Computed values

crystal	space group	case	functional	remark	result
4H-silicon carbide	P6_3mc	Si on the C site neighboring C-site F, minimum-energy configuration at every charge state	DD-r2SCAN	not checked against measurements	trace of the relaxation volume tensor for q = +1, EF at the VBM 18.4 Å3; relaxation volume of the defect with charge +1, electron chemical potential at the CBM 18.9 Å3; strain derivative of the defect formation energy, dE_f/dε, for biaxial tension in the (001) plane, q = +1, EF at the VBM -454 meV/%; strain derivative of the defect formation energy for uniaxial stress along [100] (tensile strain positive), charge state +1, EF at the VBM, minimum over defect orientations -286 meV/%; strain coefficient of the formation energy (tension positive) for uniaxial loading along [100] with free lateral relaxation, most positive over orientations, charge +1, Fermi level at EV -4 meV/%
cubic rhodium metal	Fm-3m	C-H interstitial pair, pair at 2.77 Å in a cell of 108 lattice sites, bridged by 2 host atoms, 6 Rh in the first shell of C, 6 in that of H	DFT-r2SCAN	not checked against measurements	pair binding energy (positive when binding is favorable) -0.021 eV